Compound & Symmetry & System & Method & Result & lab value \\
\hline
tetragonal HgAl$_{2}$Te$_{4}$ & No. 121 & - & hybrid DFT (HSE06) & calculated minimum direct band gap 2.04 eV & - \\
YZnSb2 & P4/nmm & no spin & DFT (r2SCAN) & ρ$_{calc}$ 6.71 g/cm3; E$_{coh}$ per atom 3.24 eV/atom; total density of states (TDOS) at E$_{F}$ 0.425 per eV per atom & - \\
Na2LiAlF6 & Fm-3m & - & DFT (r2SCAN) & K$_{0}$ 67 GPa & - \\
rhombohedral CaPbF$_{6}$ (calcium hexafluoroplumbate) & No. 148 & - & DFT (PBE) & calculated minimum direct band gap 3.52 eV & - \\
rhombohedral Ba$_{3}$CoO$_{4}$ & No. 167 & - & DFT (r2SCAN) & ρ$_{calc}$ 5.97 g/cm3; energy above the lowest-energy combination of other phases -17 meV atom⁻¹; E$_{coh}$ per atom 5.20 eV/atom & - \\
γ-Ca2SiO4 & Pnma & - & DFT (r2SCAN) & E$_{f}$ -3.33 eV/atom & formation enthalpy = -2253 kJ/mol (γ, 298 K) \\
rhombohedral He$_{2}$NiO$_{2}$ & No. 166 & - & r2SCAN+rVV10 & cell volume per atom 12.3 A^3/atom & - \\
monoclinic PaSe$_{2}$Br & No. 11 & - & hybrid DFT (HSE06) & calculated electronic band gap 0.96 eV & - \\